HSE06 ΔSCF on r²SCAN+rVV10 geometries predicts that a surface Hf atom (bonded to 6 O; 1.2 Å below the surface's top heavy atom; one of 4 alike) of hydroxylated monoclinic HfO2(001), with 7.6 bridging OH per nm² (remark: its lab check passed, but had no case like this; its calibration, in a metal, may not carry over; less sure for a transition metal in a compound) has a Hf 4f7/2 XPS binding energy on the vacuum scale with single-line experimental calibration of 21.38 eV.